PBEsol run on monoclinic Sb₃TeS [P2/m, no. 10], m/n superlattice, m = 1, n = 1 finished: ΔH_f = -0.1 eV/atom
r²SCAN run on trigonal Au₄In₄SnBi [P3m1, no. 156], m/n superlattice, m = 1, n = 1 finished: ΔH_f = -0.1 eV/atom